| compound | space group | theory | V/N [Å3/atom] |
|---|---|---|---|
| AsTeBr | F-43m | r2SCAN+rVV10 | 29.6 |
| Ba2Fe3O8 | I222 | HSE06 | 18.7 |
| Li14MgF16 | I4/mmm | r2SCAN | 8.4 |
| Fe2MnS4 | I-42m | r2SCAN | 21.0 |
| In3LaO6 | Cmcm | r2SCAN | 13.8 |
| Cu3MoO3 | Pmma | r2SCAN | 12.8 |
| GaTiSbO6 | P-31c | r2SCAN+rVV10 | 10.3 |
| PdBe2Br6 | C2/m | optB86b-vdW | 27.1 |
| Fe2Lu3Si2As | Cmcm | r2SCAN | 17.8 |
| Cd3Mg2S5 | Cmc21 | r2SCAN+rVV10 | 24.0 |
| Cr2AlLa2N5 | Cmmm | r2SCAN | 14.0 |
| VMgBaF6 | P21 | r2SCAN+U | 13.8 |